Ca2Sr2Zn3 (space group R-3m, No. 166) was studied in PBEsol, where its formation energy from the elements equals -0.12 eV/atom.
Within PBEsol, AuCu4 (space group I4/mmm) is found to have a N(E) within ~0.2 eV of EF of 0.286 states/eV per atom.
CrF6MgRb (space group P312, No. 149) was studied in HSE06, where its computed maximum bandgap in the neighbourhood of the Fermi energy equals 5.960 eV, its computed energy separation between the highest filled and lowest empty states equals 5.960 eV and its maximum site-projected spin moment equals 2.588 μB.
Within vdW-DF-cx, the (100) CaMgSb2 surface (space group Pmmn, No. 59) (thickness t = 10.9 Å) (remark: doubtful: it includes the strain energy of another functional's geometry) is found to have a surface energy per unit area of 0.94 J/m2.